| crystal | space group | case | theory | remark | result |
|---|---|---|---|---|---|
| CMo2Si2 | P6_3/mmc | - | PET-OMAD-S (machine-learned potential) | - | formation energy -0.1 eV atom⁻¹ |
| D022 VAl3 | I4/mmm | +1% biaxial strain in the (110) plane | DFT-PBEsol | - | V/N 15 Å3/atom |
| InLi2Pt | F-43m | - | HSE12 | - | V/N 16 Å3/atom |
| AlPt2Y | P6_3/mmc | - | PET-OMat-S (machine-learned potential) | - | formation energy -1.2 eV atom⁻¹ |
| PdTi3 | Pm-3n | - | EAM (force field) | - | frequency of the lowest Γ-point optical mode (negative values denote imaginary frequencies) 81.63 cm^-1 |
| Al2In3P4Sb | R3m | - | M05 | - | calculated smallest direct gap 1.715 eV |
| Al2Au2MgNiZr3 | Amm2 | - | DFT-PBEsol | - | room-temperature resistivity 94 uOhm cm |
| Pb2SSnTe2 | P-3m1 | - | DFT (r2SCAN) | - | average electron effective mass 0.15 m0 |
| AgAl3CuLa | P-6m2 | - | DFT (r2SCAN) | - | room-temperature resistivity 18 uOhm cm |
| Ta3Ir | Pm-3n | - | DFT (r2SCAN) | - | formation energy -0.5 eV atom⁻¹ |
| Ir3Se8 | R-3 | - | DFT-PBEsol | - | calculated Eg 0.0 eV |
| CdFeRhSc | F-43m | - | hybrid DFT (HSE06) | doubtful: the run may have ended in a false, metastable or unconverged electronic or spin state | frequency of the lowest Γ-point optical mode (negative values denote imaginary frequencies) -140.2 cm^-1 |
| AgAl2Ti | P4/mmm | - | PET-OMAD-S (machine-learned potential) | - | formation energy -0.3 eV atom⁻¹ |
| Ga3HfRh6Zr2 | Immm | - | optPBE-vdW | - | calculated Eg 0.0 eV |
| IrTaO4 | I41md | - | DFT-PBEsol | without LO-TO splitting | highest phonon wavenumber at q = 0 (without LO–TO splitting) 848 cm^-1 |
| ClCsKO2 | Cm | cell parameters taken from CsRbO2Cl | DFT-PBEsol | without LO-TO splitting | highest phonon wavenumber at q = 0 (without LO–TO splitting) 1179 cm^-1 |
| Ta5Pt | Cmmm | - | optB88-vdW | doubtful: it includes the strain energy of another functional's geometry | formation energy -0.2 eV atom⁻¹ |
| AgBaP | P-6m2 | under uniaxial strain of -4.5% in the [0001] direction | hybrid DFT (HSE06) | - | mean ε_trans 0.679 % |
| AlLa2Si | Pmc2_1 | - | DFT-PBEsol | - | V/N 26 Å3/atom |
| BaPdAlSi2 | I-4m2 | - | DFT-PBEsol | - | V/N 19 Å3/atom |
| AgNiTi4 | P4/mmm | - | DFT (r2SCAN) | without LO-TO splitting | highest phonon wavenumber at q = 0 (without LO–TO splitting) 317 cm^-1 |
| sodium zinc arsenate (NaZnAsO4) | I-4 | - | DFT (LDA) | doubtful: it relaxed to a cell whose proportions differ from the given one's by over 8% | V/N 13 Å3/atom |
| indium(II) sulfide (InS) | Pnnm | biaxially strained by -1.6% in the (001) plane | DFT (r2SCAN) | - | maximum distance from S to its first-shell neighbors 2.560 Å; lattice strain perpendicular to the (001) planes 0.610 % |
| cadmium carbodiimide (CdCN2) | R-3m | biaxially strained by +1% in the (0001) plane | DFT (r2SCAN) | - | lattice strain perpendicular to the (0001) planes -0.598 % |